crystal & symmetry & system & method & remark & result \\
\hline
AlN & P63mc & ordered alloy with Ga on 1 of 4 Al sites, wurtzite structure, neutral Al3GaN4 cell of symmetry P3m1, Ga fills whole (0001) planes, in shear on (10-10) along [-12-10], other stresses relaxed & RPBE & not checked against measurements; earlier instabilities weren't tested & ideal shear strength (first peak of the true stress) 18.4 GPa; engineering shear strain at the peak stress 24.5 %; change in the ideal shear strength from the pure host's 2.3 % \\
the gas-phase dissociative ionization e⁻ + ZnCl2(NCMe) → ZnCl2 + MeCN⁺ + 2 e⁻ & - & NCMe: acetonitrile & r2SCAN-D4//ωB97X-D3(BJ) & not checked against measurements & thermochemical threshold energy at 0 K 12.33 eV \\
SiI4 adsorbed on Mo/Si-terminated tetragonal MoSi2(110) & - & - & detailed balance with unit sticking on r2SCAN+rVV10//rev-vdW-DF2 & the same calculation in rev-vdW-DF2 missed its lab check on binding energies & log10 of the desorption rate constant in s⁻¹ (200 °C) -15.0; log10 of the desorption rate constant in s⁻¹ (300 °C) -9.5; log10 of the desorption rate constant in s⁻¹ (400 °C) -5.6 \\
gas-phase dissociative electron attachment e⁻ + InMe2(dmp) → InMe2⁻ + dmp & - & dmp: 3-dimethylaminopropyl & ωB97M-V//ωB97X-D3(BJ) & not checked against measurements & thermochemical threshold energy at 0 K 2.06 eV \\
reaction Al(CH3CH(CH2)CH3)2(EtCp)* → Al(CH3CH(CH2)CH3)(EtCp)* + CH3CH(CH2)CH3* on Al-terminated RuAl(100) & - & - & harmonic transition-state theory on RPBE//rev-vdW-DF2 & - & log10 of the forward rate constant in s⁻¹ (200 °C) 4.9; log10 of the forward rate constant in s⁻¹ (300 °C) 6.1; log10 of the forward rate constant in s⁻¹ (400 °C) 6.9; log10 of the backward rate constant in s⁻¹ (300 °C, per site at unit coverages) 5.0; log10 of the reaction probability per collision from the gas (300 °C) -14.6 \\
BN & F-43m & Ru on B's site, charge +1, no free-carrier scattering, 1e20 defects/cm³ & HSE06 (partly with r2SCAN force constants) + T-matrix and Boltzmann transport & the same calculation in r2SCAN missed its lab check on dopants that give free carriers; the defect's scattering is probably a little low; from a small supercell, whose images affect the defect strongly & mean phonon-defect scattering rate from the force-constant change alone (3 THz) 0.15 ns⁻¹; mean phonon-defect scattering rate from the force-constant change alone (4 THz) 0.52 ns⁻¹; mean phonon-defect scattering rate from the force-constant change alone (6 THz) 3.7 ns⁻¹; mean phonon-defect scattering rate from the force-constant change alone (8 THz) 21 ns⁻¹; mean phonon-defect scattering rate from the force-constant change alone (12 THz) 240 ns⁻¹; mean phonon-defect scattering rate from the force-constant change alone (16 THz) 110 ns⁻¹ \\
the gas-phase dissociative ionization e⁻ + MoCp2F2 → MoCpF2⁺ + Cp + 2 e⁻ & - & - & PBE0-D3(BJ)//ωB97X-D3(BJ) & not checked against measurements; a ground state's spin is unsure & thermochemical threshold energy at 0 K 9.44 eV \\
ZnCl2(ads) → ZnCl(ads) + Cl(ads) on the Co(0001) surface & - & - & optB88-vdW//rev-vdW-DF2 & this method puts whole depositions too far uphill & reaction energy (each species adsorbed separately) -0.61 eV \\
reaction MoO2Br2(g) + 2 H2(g) + 2/3 NH3(g) → Mo(s) + 1/3 N2(g) + 2 HBr(g) + 2 H2O(g) & - & - & ωB97M(2) with measured sublimation enthalpies & the same calculation in ωB97M-V missed its lab check & reaction enthalpy at 298 K 0.34 eV \\
SiH4 adsorbed on fluorinated anatase TiO2(001), with 4.7 terminal F per nm² & - & coverage 0.78 per nm², intact & ωB97M-V//r2SCAN+rVV10 & not checked against measurements; the real surface's reconstruction is left out & adsorption energy (negative if bound) -0.27 eV \\
cubic iridium & Fm-3m & manganese replacing iridium at the intrinsic stacking fault on the (111) plane & r²SCAN & - & Bader charge of Mn (on the site nearest the fault plane) 1.01 e; distance from Mn to its nearest atom (on the site nearest the fault plane) 2.713 Å; Bader charge of Mn (far from the fault) 1.01 e; distance from Mn to its nearest atom (far from the fault) 2.706 Å; relaxation volume (far from the fault) -0.9 Å³ \\
SiOCN (amorphous, 11 at% H, model formula Si40O40N18C10H14) & - & reaction Si-C + H2O → Si-OH + H-C of one molecule with one Si-C bond, at one 1.98 Å bond picked for a low transition state and for a low product, with the attacked Si bonded to 2 O, 1 N and 1 C, and the leaving C to 2 H and 2 Si at angles of 97°, 109° and 140° to the bond & r2SCAN+rVV10 & not checked against measurements; the glass is a bond-switching model & energy of the molecule beside the bond before it reacts (relative to the free gas and the empty glass) -0.67 eV \\
amorphous Si:H at 10 at.% H concentration (cell composition H12Si108) & - & one N2 molecule, at one cell's bottleneck, in a ring of 11 Si atoms, centred 1.91 Å from the nearest atom of the undisturbed glass, closest contact N to H 2.22 Å & rev-vdW-DF2 on r2SCAN+rVV10 geometries & not checked against measurements; a learned potential made the glass; bonds of the glass change; for the intact gas, which may also react with the glass; the gas is partly an ion, which semilocal DFT favours & barrier to permeation (highest point of the easiest path through the glass, relative to the free gas) 3.34 eV; barrier to diffusion (highest point of the easiest path through the glass, relative to the lowest site) 3.61 eV \\
Ru(0001) (clean surface) & - & reaction HfCp(NMe2)3 → C11H22HfN3* + H* (by C-H scission; HfCp(NMe2)3 = (cyclopentadienyl)tris(dimethylamido)hafnium) at a full inhibitor layer of thiophene (bound by thiophene → C4H4S*; 2.5 per nm²), 1.57 nm² cell, gas at 10 Pa & transition-state theory on r2SCAN+rVV10 & not checked against measurements; assumes that the H is carried off; with estimated vibrations & log10 of the net rate per site in s⁻¹, ignoring competing reactions (150 °C) -1.8; log10 of the net rate per site in s⁻¹, ignoring competing reactions (250 °C) -2.8; log10 of the net rate per site in s⁻¹, ignoring competing reactions (350 °C) -3.5 \\
O2 molecule at an interstitial site in amorphous InGaZnO with an In:Ga:Zn ratio of 2:3:1 & - & at a site beside a void where it rests at charge 0 as a triplet O2 molecule, with O bonded to no metal, and O bonded to no metal & DD-PBE0 & a learned potential made the glass; not checked against measurements, and a related check on crystals missed; one site in one model & transition level below conduction band (0/-2) 1.08 eV \\
amorphous In-Ga oxide (In:Ga = 3:1) & - & In atom (neighbours O at 2.07, 2.07, 2.09, 2.09 and 2.29 Å; nearest metal In at 3.12 Å), defect-free, quenched sample 2 & r²SCAN & not checked against measurements; a learned potential made the glass & initial-state In 1s binding-energy shift (relative to its element's mean in the defect-free film) -0.19 eV \\